Calculations on B2 caesium bromide with r2SCANh yield a zone-center TO phonon frequency of 69.4 1/cm. Measurements on it find a zone-centre TO phonon of 73 cm⁻¹ (CsCl type, infrared reflectivity oscillator fit).

With B3LYP, we obtain for monoclinic zinc tungsten oxide (remark: the highest polar mode's) a zone-center TO phonon frequency of 863 1/cm.

With BLYP, we obtain for KI (Fm-3m) a zone-center TO phonon frequency of 77.5 1/cm. Measurements on KI (Fm-3m) find a zone-centre TO phonon of 103 cm⁻¹ (far-infrared spectroscopy).

With revPBE+D3, we obtain for kyawthuite (bismuth antimonate) (remark: the highest polar mode's) a zone-center TO phonon frequency of 665 1/cm.

With r2SCAN, we obtain for cubic europous fluoride (EuF$_2$) (Fm$\bar{3}$m) a zone-center TO phonon frequency of 186 1/cm. In the lab, EuF2 (Fm-3m) shows a zone-centre TO phonon of 194 cm⁻¹ (fluorite, infrared-active F1u mode).

With r2SCAN, we obtain for tarapacaite (dipotassium chromate) (remark: the highest polar mode's) a zone-center TO phonon frequency of 978 1/cm.

Calculations on pyrope (Al$_2$Mg$_3$Si$_3$O$_{12}$) with revPBE (remark: the highest polar mode's) yield a zone-center TO phonon frequency of 915 1/cm.

Calculations on cubic neodymium zirconium oxide (Nd$_2$Zr$_2$O$_7$) (Fd$\bar{3}$m) with revPBE+D3 (remark: the highest polar mode's) yield a zone-center TO phonon frequency of 487 1/cm.

With BLYP, we obtain for Nb3Br8 (R-3m) (remark: it relaxed far from the starting structure; the highest polar mode's) a zone-center TO phonon frequency of 277 1/cm.

With PBE, we obtain for rocksalt muriate of potash a zone-center TO phonon frequency of 126 1/cm. When it is measured, the zone-centre TO phonon is 142 cm⁻¹ (infrared reflectivity oscillator fit).

Calculations on NaCl-type sodium iodide with revPBE+D3 yield a zone-center TO phonon frequency of 135 1/cm. As measured, it has a zone-centre TO phonon of 117 cm⁻¹ (infrared reflectivity oscillator fit).

Calculations on B1 potassium fluoride with PBE+D3 yield a zone-center TO phonon frequency of 183 1/cm. When it is measured, the zone-centre TO phonon is 192 cm⁻¹ (far-infrared spectroscopy).

Calculations on orthorhombic SnZrS$_3$ (Pnma) with LDA (remark: the highest polar mode's) yield a zone-center TO phonon frequency of 336 1/cm.

Calculations on chalcopyrite silver gallium disulfide with r2SCANh (remark: the highest polar mode's) yield a zone-center TO phonon frequency of 366 1/cm.

With PET-MAD, harmonic, on a structure that the potential relaxed and DFT didn't, we obtain for rock-salt CaO (Fm-3m) a zone-center TO phonon frequency of 281 1/cm. In the lab, CaO (Fm-3m) shows a zone-centre TO phonon of 295 cm⁻¹.

With BEEF-vdW, we obtain for rocksalt lanthanum monosulphide (Fm$\bar{3}$m) a zone-center TO phonon frequency of 248 1/cm.

Calculations on orthorhombic sodium nitrite (NaNO$_2$) (Imm2) with PBEsol (remark: the highest polar mode's) yield a zone-center TO phonon frequency of 1341 1/cm.

With PBE0, we obtain for ilmenite-type nickel titanium trioxide (remark: the highest polar mode's) a zone-center TO phonon frequency of 706 1/cm.

Calculations on rocksalt potassium bromide with MS2 yield a zone-center TO phonon frequency of 113 1/cm. In the lab, it shows a zone-centre TO phonon of 116 cm⁻¹ (single crystal).

With revPBE, we obtain for zircon-type scandium(III) phosphate (remark: the highest polar mode's) a zone-center TO phonon frequency of 1010 1/cm.

Calculations on sphalerite (zinc monosulfide) with MS2 yield a zone-center TO phonon frequency of 276 1/cm. Experimentally, it has a zone-centre TO phonon of 274 cm⁻¹ (zincblende).

Calculations on bromellite (beryllium monoxide) with PBE0 (remark: the highest polar mode's) yield a zone-center TO phonon frequency of 741 1/cm. Experimentally, BeO (P63mc) has a zone-centre TO phonon of 682 cm⁻¹ (wurtzite (bromellite), A1).

Calculations on cubic aluminium antimonide with HSE06 yield a zone-center TO phonon frequency of 319 1/cm. Experiment gives it a zone-centre TO phonon of 318 cm⁻¹ (ZnS structure, infrared reflectivity oscillator fit).

With r2SCAN, we obtain for monoclinic CuBa$_2$TeO$_6$ (C2/m) (remark: the highest polar mode's) a zone-center TO phonon frequency of 696 1/cm.

With LDA, we obtain for wolframite-type magnesium wolframate (remark: the highest polar mode's) a zone-center TO phonon frequency of 873 1/cm.

With B3LYP, we obtain for tetragonal ruthenia (RuO$_2$) (P4$_2$/mnm) (remark: the highest polar mode's) a zone-center TO phonon frequency of 609 1/cm.

Calculations on rock-salt CoO (Fm-3m) with BEEF-vdW yield a zone-center TO phonon frequency of 298 1/cm. Experiment gives it a zone-centre TO phonon of 349 cm⁻¹ (infrared).

Calculations on perovskite terbium manganite with B3LYP (remark: the highest polar mode's) yield a zone-center TO phonon frequency of 570 1/cm.

With B3LYP, we obtain for pyrochlore Y2Ti2O7 (Fd-3m) (remark: the highest polar mode's) a zone-center TO phonon frequency of 543 1/cm.

Calculations on cubic perovskite strontium titanium trioxide with rev-vdW-DF2 (remark: the highest polar mode's) yield a zone-center TO phonon frequency of 529 1/cm.

With PET-OMat, harmonic, on a structure that the potential relaxed and DFT didn't, we obtain for zincblende cadmium(II) telluride (F$\bar{4}$3m) a zone-center TO phonon frequency of 130 1/cm. As measured, CdTe (F-43m) has a zone-centre TO phonon of 140 cm⁻¹ (cubic).

With PBEsol, we obtain for fluorite-type strontium dichloride a zone-center TO phonon frequency of 141 1/cm. As measured, it has a zone-centre TO phonon of 138 cm⁻¹ (single crystal, 300 K, from classical oscillator fit to measured reflectivity, far-infrared reflectivity).